DFT results

Formula & Space group & Method & Remark & ΔE$_{mix}$ vs. Pm-3m CoSi and Pm-3m CoGe [meV per atom] \\
\hline
trigonal Co$_3$Si$_2$Ge & P-3m1 & DFT (PBEsol) & doubtful: the cell and its end members may not have kept one structure & 25.92 \\